AcSeI (P4/nmm) by DFT-HSE06 => computed bandgap 3.1 eV